| Compound | System | Theory | Remark | Most stable charge state over the full Si bandgap [e] |
|---|---|---|---|---|
| O vacancy near the SiO₂/Si(001) interface (model 2) | 0.8 Å deep on the Si side of interface 1, 2 Si bonds at the site | r²SCAN | one site in one model; shallow levels aren't counted | 0.00 |